Computed values

| Crystal | Symmetry | System | measured | Method | Result |
|---|---|---|---|---|---|
| orthorhombic FeGe | Pnma, #62 | - | FeGe (B20, P213): saturation moment per atom = 0.5 μB (bulk, field-saturated helimagnet) | r2SCAN | magnetic moment 1.0 μB per atom |
| orthorhombic Mg2Ni4Cr3Mo3O24 | Amm2, #38 | gap: HSE06, wavelength: 193, period: 100, width: 30, height: 150 | - | r²SCAN with the gap of HSE06, with independent particles | film's refractive index n at 193 nm 2.24; film's extinction coefficient k at 193 nm 0.99 |
| orthorhombic TiNi4H | Cmmm, #65 | - | - | r2SCAN | bulk modulus 213 GPa |
| monoclinic C2H4B7N7 | Pm, #6 | - | - | r²SCAN+rVV10 | density 1.97 g/cm³; energy above competing phases 12 meV/atom; cohesive energy 6.16 eV/atom |